With PBEsol, we obtain for Mg3CdO4 (Pm-3m) (remark: doubtful) a hole effective mass m<sub>h</sub>* harmonically averaged over directions of 0.594 m₀. Calculations on SnO2 (P42/nmc) with PBEsol (remark: doubtful) yield a hole effective mass m<sub>h</sub>* harmonically averaged over directions of 1.051 m₀. Calculations on Mo4Se7Te (Cm) (+2% uniaxial strain along [001]) with rev-vdW-DF2 yield a hole effective mass m<sub>h</sub>* harmonically averaged over directions of 1.030 m₀, a strain energy of 3.831 meV atom⁻¹ and an applied uniaxial stress (σ > 0 for tension) of 2.959 GPa. Calculations on N3PZr (Amm2) with PBEsol (remark: doubtful) yield a hole effective mass m<sub>h</sub>* harmonically averaged over directions of 0.873 m₀. Calculations on rhombohedral In<sub>2</sub>GaAlO<sub>6</sub> (R3, rhombohedral) (+1.2% biaxial strain in the (0001) plane) with PBEsol (remark: doubtful) yield a hole effective mass m<sub>h</sub>* harmonically averaged over directions of 1.880 m₀. Calculations on cubic Sr<sub>2</sub>AlSbO<sub>6</sub> (Fm-3m, cubic) (+2.25% uniaxial strain along [110]) with LAK yield a hole effective mass m<sub>h</sub>* harmonically averaged over directions of 1.011 m₀, a strain energy of 5.129 meV atom⁻¹ and an applied uniaxial stress (σ > 0 for tension) of 6.342 GPa. Calculations on monoclinic Al<sub>2</sub>Ga<sub>2</sub>P<sub>3</sub>As (Pm, monoclinic) with PBE+D3 yield a hole effective mass m<sub>h</sub>* harmonically averaged over directions of 0.301 m₀. With PBEsol, we obtain for GaNbO4 (Cmmm) a hole effective mass m<sub>h</sub>* harmonically averaged over directions of 1.750 m₀, a G<sub>H</sub> of 97.01 GPa and a VRH Young's modulus of 250.6 GPa.